First-principles data

With GGA-PBEsol, we obtain for HgGaAlS3Se (space group P1) (under biaxial strain of -1% in the (010) plane) (remark: without LO-TO splitting) a top zone-centre optical mode of 440 cm⁻¹.
With HSE03, we obtain for HfTi2GeO8 (space group Cmmm) a calculated direct band gap of 3.221 eV.
Calculations on lanthanum sesquiselenide (space group P21/m) with r2SCAN+rVV10 yield a ΔH_f of -2.27 eV per atom. In the lab, La2Se3 (I-43d) shows a formation enthalpy of -933.5 kJ/mol.
Calculations on HfNiSi4 (space group R-3m) with PET-OMat-S (machine-learned potential) (remark: without LO-TO splitting) yield a top zone-centre optical mode of 393 cm⁻¹.
Calculations on In3GaAlAs5 (space group Cm) with HSE yield a calculated band gap of 0.89 eV.
Calculations on AgCuAl (space group I4mm) with r²SCAN (remark: doubtful: it relaxed to a cell whose proportions differ from the given one's by over 8%) yield a lowest optical phonon frequency at Γ (imaginary shown as negative) of 138.6 cm⁻¹.
Calculations on HfSn3SSe7 (space group P3m1) with rVV10 yield an effective mass of electrons of 0.45 m_0.
With LDA, we obtain for Ga2Se5 (space group I4/m) a ΔH_f of -0.38 eV per atom.
With HSE, we obtain for RuNiCu (space group I4mm) a calculated band gap of 0.00 eV.
With SevenNet-l3i5 (machine-learned potential), we obtain for Y3Sc2Ga2N7 (space group I4/mmm) a ΔH_f of -1.20 eV per atom.
Calculations on MgHg2TeSSe (space group P21) with r²SCAN yield an effective mass of electrons of 0.09 m_0.
With rMS-RPBEl, we obtain for CdIn4P4Se (space group R3m) a calculated direct band gap of 0.758 eV.
Calculations on LuHfSbO6 (space group P312) with vdW-DF2 yield a volume of 13.8 Å³/atom.
With AM05, we obtain for In3Al2AsSb4 (space group R3m) (at 0.5 gigapascals) a volume of 31.0 Å³/atom.
Calculations on LaInGaSn (space group Pmmm) with HISS+SOC yield a calculated band gap of 0.00 eV.
Calculations on YTlSSe (space group P-6m2) with r²SCAN yield a unit-cell edge length a of 4.083 Å, a lattice parameter c of 15.31 Å, a density of 6.077 g/cm^3 and a nearest-neighbor distance averaged over all atoms of 2.922 Å.
With GGA-PBEsol, we obtain for Lu3ScTe3O4 (space group Amm2) (remark: without LO-TO splitting) a top zone-centre optical mode of 478 cm⁻¹.
Calculations on hexagonal Gd2O3 (space group P-3m1) (-2.4% biaxial strain in the (10-10) plane) with GGA-PBEsol yield a lowest optical phonon frequency at Γ (imaginary shown as negative) of 107.3 cm⁻¹.
Calculations on CNb2 (space group P-3m1) with GGA-PBEsol yield a volume of 13.8 Å³/atom.
Calculations on AgCuO2 (space group C2/m) with GGA-PBEsol yield a ΔH_f of -0.37 eV per atom.
Calculations on WV2 (space group Fd-3m) (on the lattice of TaV2) with PBEsol+DMFT yield a largest screened d-shell local moment in the paramagnetic phase of 0.102 Bohr magnetons, a largest equal-time local magnetic moment of any d shell of 1.860 Bohr magnetons and a mass enhancement factor of 1.177.
Calculations on BaPtO3 (space group Cmcm) with optB88-vdW yield a volume of 14.1 Å³/atom.
With WC, we obtain for LaCoZn (space group P-6m2) a calculated band gap of 0.00 eV.
With r²SCAN, we obtain for Rb5NaO2Te (space group P4/mmm) (remark: doubtful) a hole effective mass (harmonic mean over directions) of 2.563 m_0.